crystal; symmetry; case; functional; remark; result
the reaction HCOOH* → COOH* + H* on Mo(321) precovered with 2.7 CH2CHCH2 per nm²; -; 1.11 nm² cell; r2SCAN+rVV10//rev-vdW-DF2; "the same calculation in rev-vdW-DF2 missed its lab check on clean surfaces' barriers; the barrier may be too high, as the path starts above the reactants' lowest state"; "energy barrier for the surface reaction from the adsorbed initial state 0.64 eV; reverse activation barrier from the separately adsorbed products 1.21 eV; ΔΔE_TS (covered − clean, each vs. gas phase) 0.52 eV"
carborundum; No. 216; Si-site V in the core of the 30° Si-core Shockley partial, Burgers vector 1/6⟨112⟩, line along ⟨110⟩, glide plane (111), core structure: glide set, with its core atoms paired along the line, one defect per 12.3 Å of line; r2SCAN meta-GGA; -; "shortest interatomic distance to V at the core in charge state 0 1.99 Å; Löwdin atomic charge of V at the dislocation core (defect charge state 0) 1.14 e; m_Hirshfeld(V) at the dislocation core, q = 0 0.94 Bohr magnetons; separation between the most favourable binding site and the centre of the dislocation core in charge state 0 2.5 Å; excess Voronoi volume, in the undecorated dislocation core, of the lowest-energy site for defect charge 0 5.8 %"
aluminium nitride; -; cobalt incorporated on the aluminum sublattice, total magnetization (μB): 4 for q = 0, 3 for q = -1; DD-r2SCAN; "from an extrapolated curve; such barriers missed their lab check, and real ones can be far lower"; classical hole trapping barrier from configuration-coordinate potential energy curves, defect charge -1 before capture 1.20 eV
the reaction HCOOH* → HCO* + OH* on Ru(0001) precovered with 5.9 CO per nm²; -; 1.02 nm² cell; RPBE//rev-vdW-DF2; "not checked against measurements; an adsorbed state may be short-lived"; ΔrE for separately adsorbed species -0.17 eV
amorphous GaZnO_x (Ga/Zn = 1/2); -; "O atom (of a hydroxyl; neighbours Zn at 2.01 Å (which has 4 O), Zn at 2.04 Å (4 O), Zn at 2.05 Å (4 O); H at 0.969 Å; 0.97 Å from the defect) at interstitial H (charge +1; as a hydroxyl; nearest metals Zn at 2.4 Å, Zn at 2.5 Å, Zn at 2.6 Å, Zn at 3.2 Å and Zn at 3.2 Å)"; r2SCAN meta-GGA; "not checked against measurements; a learned potential made the glass; without the cell's charged background, about 0.2 eV higher per unit of positive charge; with the core hole its sign may differ"; "O 1s binding energy shift in the initial-state approximation, relative to the O mean in the pristine film 0.96 eV; initial-state ΔBE(O 1s) vs. the same atom without the defect 1.32 eV"
adsorbed 5-atom Ag cluster on hydroxylated monoclinic-phase HfO2(-111) carrying 2.3 terminal and 2.3 bridging OH per nm²; -; before reaction with the surface; rev-vdW-DF2; the same calculation in r2SCAN+rVV10 missed its lab check; energy of the heaped or upright form relative to the flat-lying form 0.19 eV
Si(100)-(2×1)-H phase with all dimers doubly occupied as H–Si–Si–H; -; gain peak (mostly the symmetric C-H stretch of CH3 bonded to C) in the infrared difference spectrum (after less before, reacting groups only, field normal to the surface, 20 cm-1 line width) of the step Si-H* + Ir(acac)3 → Si-Ir(acac)2* + Hacac, simulation cell of 1.2 nm²; r2SCAN+rVV10; "not checked against measurements; the product may have lower forms"; gain in integrated IR intensity per cell, taken as that of one line of matching height 4.5 km/mol
the aqueous cleavage of the Si-O bond of Si(OSi(OH)3)F2-OSi(OH)3 (a cluster model of SiO2) by water (helped by H3PO4); -; 3 further explicit waters, etchant at 1 mol/L, associative path; LC-ωPBE-D3(BJ)/SMD//B3LYP-D4; this method missed its lab check; "effective activation Gibbs energy at 25 °C (maximum rise above the lowest preceding minimum, reactants included) 49.3 kJ mol⁻¹; base-10 logarithm of the per-bond Eyring rate in s⁻¹ at 25 °C and an etchant concentration of 1 mol L⁻¹ 4.2"
gallium monophosphide; -; zinc hopping between interstitial positions, path: the lowest for long-range travel, charge 0; r2SCAN meta-GGA; "a rival form or path lies close; not checked against measurements"; "migration volume ΔVm = ∂Em/∂P -1.0 Å^3; strain derivative of the migration barrier for biaxial strain in the (001) plane (tensile positive), minimum over orientations -22 meV/%; highest slope of migration energy vs. tensile biaxial strain in the (001) plane among hop orientations 63 meV/%; minimum strain derivative of the migration barrier over orientations, uniaxial stress along [110] (tensile strain positive) -13 meV/%; (∂Em/∂ε)_max over orientations, uniaxial stress along [110], tension positive 52 meV/%"
α-cristobalite SiO2(101) with 4.9 F per nm², then modified (added HF: 3.7 per nm²); -; recoil ejection of SiF2(OH) from the surface, kick along the outward normal to the group SiF2(OH) as a whole, which has 1 Si-O bond to the surface and whose Si lies 1.03 Å below the highest atom, 1.63 nm² cell at 0 K; r2SCAN meta-GGA; -; "initial length of the Si–O bond to the surface 1.63 Å; Si-O interatomic distance within the group, before the kick 1.61 Å; average intra-group Si-F bond length before the kick 1.58 Å; O-H interatomic distance within the group, before the kick 0.99 Å; net Bader (AIM) charge on the group in the pre-recoil state 0.80 e; Bader charge on the kicked Si atom before the kick 3.24 e"
neutral hydrolysis of the B–O bond of the borosilicate glass model cluster B(OH)2–OSi(OH)3 in water; -; model with 4 extra explicit waters, reacting associatively in pure water; PBE0-D3(BJ)/SMD//B3LYP-D4; this method missed its lab check; "effective activation Gibbs energy at 25 °C (maximum rise above the lowest preceding minimum, reactants included) 49.5 kJ mol⁻¹; log10 of the pseudo-first-order Eyring rate constant per bond in s⁻¹ at 25 °C in pure water 4.1"
an SnS-type monolayer of Si2SSe (Si and S above, Si and Se below); -; in a form with the polar displacement turned along the zigzag axis, on the polar form's lattice; r2SCAN+rVV10; "not checked against measurements; the gap closes away from the polar form, so it's sensitive to the k-mesh; the gap closes, so it's sensitive to the k-mesh"; total-energy difference E − E(polar) 1115.93 meV per 4-atom cell
Ir(111), with a quarter layer of O in fcc hollows (2×2); -; "C atom (in C3CoNO4; bonded to O, and to O and Ir of the surface) of reacted Co(CO)3(NO) (split into C2CoNO3 (on Ir) and CO (on Ir and O)), coverage 0.98 per nm²"; PBEsol ΔSCF on r2SCAN+rVV10 geometries; "its lab check passed, but had no case like this; other products may be lower"; EB(C 1s) (EF = 0, calibrated to one experimental line) 286.61 eV
amorphous oxide with a metal composition of In:Ga:Zn = 1:4:1; -; "O atom (bonded to 3 Ga; 2.32 Å from the defect) at interstitial H (charge +1; as a hydroxyl; nearest metals Ga at 2.4 Å, Ga at 2.4 Å, Ga at 2.7 Å, In at 3.1 Å and Ga at 3.1 Å)"; HSE06 on r2SCAN geometries; "such values missed their lab check; a learned potential made the glass"; C_Q (e²qQ/h) of ¹⁷O 4.55 MHz
AlI3* on Al-terminated Al3Ta(110) precovered with 17.2 Al*/nm²; -; A = 1.4 nm²; rev-vdW-DF2; this method missed its lab check on clean surfaces; "adsorption energy ΔE_ads (exothermic negative) -1.58 eV; change in E_ads with respect to the pristine surface (positive = less strongly bound) 1.09 eV"
the aqueous cleavage of the Si-N bond of SiF3-NHSiH3 (a cluster model of silicon nitride) by acid hydrolysis with H3O⁺; -; 2 further explicit waters, etchant at 1 mol/L, associative path; PBE0-D3(BJ)/SMD//B3LYP-D4; this method missed its lab check; "ΔG(INT3, adduct) vs. separated reactants at 25 °C 4.9 kJ mol⁻¹; G_rel of TS4 (Si-O scission, H transfer, T = 25 °C, isolated reactants as zero) 38.2 kJ mol⁻¹; Gibbs free energy change from the separated reactants to the fourth intermediate (an adduct) at 25 °C 4.9 kJ mol⁻¹; Gibbs energy of the fifth transition state relative to the separated reactants (Si-N breaks and 2 H transfers, 25 °C) 28.5 kJ/mol; relative Gibbs energy of the post-reaction complex (25 °C, separated reactants as zero) -40.0 kJ mol⁻¹"
ceria (ceric oxide); -; scandium incorporated on the cerium sublattice, total magnetization (μB): 2 for q = +1, 1 for q = 0; DD-r2SCAN; the same atoms are lower as another defect; "total mass-weighted distortion ΔQ (+1/0) 3.06 amu^½ Å; maximum displacement of any atom between the q = +1 and q = 0 geometries 0.31 Å"
interstitial O near SiO2 on Si-strained Si0.75Ge0.25(110); -; 3.3 Å into the amorphous SiO2 from interface 1, bonded to 2 Si at charge 0, bonded to 2 Si at charge -2, Fermi level at the VBM of Si0.75Ge0.25, against O2 molecules; HSE06 hybrid DFT; "one site in one model; not checked against measurements"; formation energy of the 0 charge state -2.22 eV
reaction Mo((CH3)3CN)2(NH)* → Mo((CH3)3CNH)((CH3)3CN)N* on Mo/N-terminated β-Mo2N(001); -; -; harmonic transition-state theory on r2SCAN+rVV10//rev-vdW-DF2; the same calculation in rev-vdW-DF2 missed its lab check on barriers; "log10 k_fwd (s⁻¹) at 200 °C -4.3; log10 k_fwd (s⁻¹) at 300 °C -1.2; log10 k_fwd (s⁻¹) at 400 °C 0.9; log10 of the reverse rate constant in s⁻¹ at 300 °C 0.7"
wurtzite cadmium monosulfide; -; lead incorporated on the cadmium sublattice; DD-RSH-CAM; -; "minimum Pb–S interatomic distance in charge state +2 2.48 Å; distance of the Pb atom from the lattice site, charge +2 0.03 Å; minimum Pb–S interatomic distance in charge state +1 2.65 Å; distance of the Pb atom from the lattice site, charge +1 0.03 Å"
a-Ga2O3; -; "O atom (neighbours Ga at 1.87 Å (which has 3 O), Ga at 1.95 Å (5 O), Ga at 1.95 Å (4 O); 1.91 Å from the defect) at an O vacancy with one H 3.0 Å away (charge 0; as H on metal; the missing O was bonded to 3 Ga; the metals nearest to the vacant site are Ga at 1.2 Å, Ga at 1.8 Å, Ga at 2.5 Å, Ga at 3.1 Å and Ga at 3.2 Å)"; r2SCAN meta-GGA; "a learned potential made the glass; this form is never the stable one in HSE06"; "s contribution to the local spin moment in the PAW sphere 0.004 electrons; on-site p spin magnetisation within the PAW radius 0.074 electrons"
reaction Cu(P(CH3)3)(Cp)* → Cu(cyclo[CCHCHCHCH])(P(CH3)3)* + H* on Al-terminated θ-CuAl2(001) precovered with 2.7 CH3CH(CH2)CH3 per nm²; -; A = 1.83 nm²; rev-vdW-DF2; "this method missed its lab check on clean surfaces' barriers; the surface itself rearranges; a bond is so stretched that an adsorbate may be little more than its pieces; the layer rearranges into a higher form than its reference, and a lower one may exist; the barrier may be far too high, as the path may not begin at the reactant's lowest pose; the search may have missed a lower arrangement of the layer"; energy barrier for the surface reaction from the adsorbed initial state 0.95 eV
TiAlN2; No. 141; bound Ar–vacancy pair, with the vacancy on the Ti site,, nearest neighbours of Ar: 6 N, 7 Ti, 5 Al, one Al displaced from its lattice site to an Ti site; r2SCAN+rVV10 on rescaled r2SCAN geometries; "not checked against measurements; the small cell strains the interstitial, raising its energy; the lone vacancy reconstructs, with one Al atom moved from its own site to a site of Ti"; "binding energy Eb between the vacancy and the Ar interstitial (zero-point vibrations omitted, positive if binding is favourable) 5.57 eV; vacancy trap binding energy for the argon interstitial (attraction positive, r2SCAN ZPVE included) 5.57 eV"
non-polar orthorhombic (Pbcn) Hf0.5Zr0.5O2 with Y on 6.25% of the cation sites and Ta on 6.25% of the cation sites; -; clamped to the polar phase's (001) plane at -2% biaxial strain, in its own lowest orientation, one quasi-random Hf14Zr14Y2Ta2O64 cell; r2SCAN+rVV10; -; "average QTAIM atomic charge of Y 2.26 e; average QTAIM atomic charge of Hf 2.73 e; average QTAIM atomic charge of Zr 2.70 e; average QTAIM atomic charge of Ta 3.05 e; average QTAIM atomic charge of O -1.35 e"